First-principles data

| crystal | symmetry | system | theory | remark | VBM depth below vacuum [eV] |
|---|---|---|---|---|---|
| orthorhombic Cu4SrS3 | Cmcm | (0 1 0) surface, Sr termination above 2 S, from the bulk band edges | HSE06 hybrid DFT | - | 3.72 |
| orthorhombic TbLiO2 | Pnma | (1 0 0) surface, O termination above Li, from the bulk band edges | r2SCAN meta-GGA | 4f levels left out | 6.29 |
| triclinic C6H5K2NaO7 | P-1 | (0 0 1) surface, H termination above O, from the bulk band edges | r²SCAN+rVV10 | - | 5.47 |
| Cs2NaAl3F12 | R-3m | (01-12) surface, ending in half a plane of F over Cs, from the bulk band edges | r2SCAN meta-GGA | - | 8.72 |